HSE03 run on V₂NiSi₂(001) (C2/m), film thickness 15.2 Å finished: electron work function = 4.19 eV
r²SCAN+SOC run on GeSi₃C₃Sn (P1), V_C⁰ defect (site 1 of 6), 32-atom supercell finished: density of states N(E) averaged over approximately EF ± 0.4 eV = 0.144 states/eV per atom
r²SCAN+SOC run on Ca2Ir4ZnP3 (P-4m2), neutral Ca interstitial, 30-atom cell, from the pure elements (remark: doubtful: it includes the strain energy of another functional's geometry) finished: energy of formation = 3.91 eV
DFT (PBEsol) run on K₂MnH₆ (Fm3̄m), Bi_Mn defect, substitution level 1/4 finished: maximum spin magnetic moment on a single atom = 2.456 μ_B
N12 run on CaCu₄Zn₂ (I4/mmm) finished: formation energy per atom = -0.10 eV atom⁻¹
HSE06 hybrid DFT run on RbAuS2O8 (P-1), neutral O vacancy (site 1 of 4), 36-atom cell, from the pure elements finished: energy of formation = 1.39 eV
HSE06 hybrid DFT run on Ba₃CoC₄ (P1̄) finished: density of states N(E) averaged over approximately EF ± 0.4 eV = 0.282 states/eV per atom
DFT (PBEsol) run on ZrW₂MoN₂(110) (P4mm), film thickness 6.4 Å finished: surface energy per unit area = 2.05 J m⁻²
DFT (PBEsol) run on Zr₂Ta₃Ir (P6₃/mmc), V_Zr⁰ defect, 36-atom supercell (remark: doubtful: the average over energy may be far from the value at the Fermi level itself, and can even change the other way) finished: density of states N(E) averaged over approximately EF ± 0.4 eV = 0.888 states/eV per atom
HSE06 hybrid DFT run on LaTi₂Ga₄, (100) film, around 14 Å in thickness, indices relative to the ordered structure's axes, outermost Ga exchanged for Zn finished: electron work function = 4.36 eV
PBEsol+DMFT run on V5Te4 (I4/m) finished: calculated VBM–CBM gap = 0.00 eV
r2SCAN meta-GGA run on CaPd₂Sn (P6₃/mmc), V_Ca⁰ defect, 32-atom supercell finished: average displacement of first-nearest-neighbor atoms away from the defect site = -0.082 Å, maximum host-atom displacement = 0.513 Å
HSE06 hybrid DFT run on Mg₂CuInS₄ (I4̄2m) finished: calculated largest spacing between adjacent energy levels near the Fermi level = 2.447 eV, calculated HOMO-LUMO energy gap ΔEHL = 2.447 eV
DFT (PBEsol) run on VGaO₃(101̄0) (P6₃/mmc), film thickness 8.2 Å finished: electron work function = 4.37 eV
MS-PBEl run on Mg₂TaPd₉ (P4/mmm), V_Pd⁰ defect (site 2 of 4), 24-atom supercell finished: density of states N(E) averaged over approximately EF ± 0.4 eV = 0.624 states/eV per atom
DFT (PBEsol) run on WPd5Pt3 (Imm2) finished: formation energy per atom = -0.19 eV atom⁻¹
HSE06 hybrid DFT run on CaMoSiO₅ (C2/c), Bi_Si defect, substitution level 1/4 finished: M_tot per cell = 7 μ_B
r2SCAN meta-GGA run on Co₃Cu₂ (Cm), V_Co⁰ defect (site 5 of 6), 30-atom supercell finished: average displacement of first-nearest-neighbor atoms away from the defect site = -0.014 Å, maximum host-atom displacement = 0.058 Å
PET-OMat-S (machine-learned potential) run on B-Ta2O5 (C2/c), neutral H interstitial, 28-atom cell, Ta-rich finished: energy of formation = -0.06 eV
r²SCAN+D3(BJ)-ATM run on Sr₃CaIrO₆ (R3̄c) finished: maximum spin magnetic moment on a single atom = 0.516 μ_B
r2SCAN meta-GGA run on ordered W₀.₆Mo₀.₄Si₂ (I4/mmm) finished: lattice parameter a = 3.208 Å, lattice parameter c = 39.04 Å
SevenNet-l3i5 (machine-learned potential) run on Co2Pd3 (R-3m) finished: volume per atom = 13.8 Å³/atom
MEAM (force field) run on CoNi₂(001) (Immm), film thickness 3.7 Å finished: surface energy per unit area = 2.09 J m⁻²
vdW-DF3-opt1 run on YScAl2N4 (R3m), (11-20) surface, 7.8 Å film finished: ionization energy = 3.80 eV